| Formula | Symmetry | Method | Result |
|---|---|---|---|
| Cr₃Co₄N₂ | P6₃/mmc | DFT (PBE) | volume per atom 10 Å³ per atom |
| Sm2Ni2Zn | Immm | DFT (PBE) | shear modulus μ 27.4 GPa; elastic modulus 74 GPa |